{"compound": "Au6GaMg2", "space_group": "P42/mnm, tetragonal", "method": "DFT (r2SCAN)", "ΔH_f [eV per atom]": -0.37}
{"compound": "CoNpF6", "space_group": "R-3m", "method": "r²SCAN+U", "ΔH_f [eV per atom]": -3.31}